Computed values

Q: What does r²SCAN+rVV10 give for rock-salt terbium nitride (100) on orthorhombic GeAsSe (001)?
A: The work of interfacial separation is 0.600 J/m2, the shortest interfacial contact distance is 3.06 angstrom and the potential step due to the interface dipole is -0.396 eV.

Task: estimate the r²SCAN+rVV10 result for the (11-22) Ge3Hf3Ta2 surface (No. 193).
Answer: workfunction 4.05 eV

Q: What does r²SCAN+rVV10 give for P63/mmc Ti2AlC(0001) on Pm-3m LaMg(111)?
A: The work of interfacial separation is 2.45 J/m2, the shortest interfacial contact distance is 2.49 angstrom and the contact potential difference (CPD) is 2.30 eV.

Task: estimate the r²SCAN+rVV10 result for cubic titanium nitride (100) on tetragonal lanthanum oxychloride (001).
Answer: shortest interfacial contact distance 2.72 angstrom and potential step due to the interface dipole -0.161 eV